methyl-functionalized amorphous SiO₂ (model of SiOCH) with 2.8 Si-CH₃/nm² and 1.4 OH/nm², tricarbonyl(cycloheptatriene)molybdenum adsorbed, cell footprint 1.45 nm²; HSE06-D3(BJ)//r²SCAN+rVV10 (remark: not checked against measurements; one patch of a glass that a learned potential made; the slab may have a lower form); non-dissociative adsorption energy (negative if bound): -0.90 eV
bare W(110) slab, bis(cyclopentadienyl)dimethylhafnium adsorbed on a full inhibitor layer of bis(dimethylamino)dimethylsilane (bound by SiMe2(NMe2)2 → SiC4H12N* + C2H6N*; 1.3 per nm²), less one molecule per cell,, cell footprint 1.48 nm²; optB88-vdW//r²SCAN+rVV10 (remark: not checked against measurements); non-dissociative adsorption energy (negative if bound): -1.52 eV